Within rVV10, MnTaSe₂Te₂ in P6̄m2, hexagonal (remark: not the ground state) is found to have a density of states within about 0.2 eV of the Fermi level of 0.704 states/eV per atom, a spin polarisation near the Fermi level of -16.46 % and a largest spin moment on one atom of 2.806 μB.

Within LDA, WTiSi₂ in P6̄m2, hexagonal is found to have a density of states within about 0.2 eV of the Fermi level of 0.430 states/eV per atom, a mean Fermi velocity of 4.672 10⁵ m/s, a shear modulus (Hill average) of 89.65 GPa, a Young's modulus (Hill average) of 232.2 GPa, an elastic constant C11 of 245.2 GPa and an elastic constant C12 of 129.4 GPa.

tetragonal MoB (+3% biaxial strain parallel to (100), zero out-of-plane strain) was studied in PBEsol, where its density of states within about 0.2 eV of the Fermi level equals 0.370 states/eV per atom, its energy relative to the unstrained cell equals 41.09 meV/atom and its mean in-plane stress, positive in tension equals 20.17 GPa.

Within PW91, TaVMo in P3m1, trigonal is found to have a density of states within about 0.2 eV of the Fermi level of 1.079 states/eV per atom and a mean Fermi velocity of 3.876 10⁵ m/s.

AgAuSn in I4/mmm, tetragonal (ε_[110] = +3%, uniaxial) was studied in LDA, where its density of states within about 0.2 eV of the Fermi level equals 0.348 states/eV per atom.

Within GFN1-xTB (tight binding), CSi5 in I-4m2 (+2.25% shear strain between [100] and [001]) is found to have a density of states within about 0.2 eV of the Fermi level of 0.048 states/eV per atom, an energy relative to the unstrained cell of 2.048 meV/atom and a shear stress of 1.629 GPa.

Within LDA, NbWSe2Te2 in P3m1 (-1.5% biaxial strain in the (0001) plane) is found to have a density of states within about 0.2 eV of the Fermi level of 0.609 states/eV per atom.

Pb₂SeTe in R3̄m, rhombohedral (lattice fixed to that of Hg₂SeTe) was studied in LDA (remark: doubtful), where its density of states within about 0.2 eV of the Fermi level equals 0.007 states/eV per atom.

Within r2SCAN, Ti₃Pb in P6₃/mmc, hexagonal ((0001) biaxial strain, ε = +2.4%) is found to have a density of states within about 0.2 eV of the Fermi level of 1.143 states/eV per atom, an energy relative to the unstrained cell of 12.41 meV/atom and a mean in-plane stress, positive in tension of 4.523 GPa.

fcc Nb was studied in PBE, where its density of states within about 0.2 eV of the Fermi level equals 1.532 states/eV per atom.

Within WC, ZrHfGe₂Si₂ in C2, monoclinic (ε_[001] = -1.5%, uniaxial) is found to have a density of states within about 0.2 eV of the Fermi level of 0.309 states/eV per atom.

Ta in Fm3̄m, cubic was studied in PBE, where its density of states within about 0.2 eV of the Fermi level equals 1.232 states/eV per atom and its mean Fermi velocity equals 5.499 10⁵ m/s.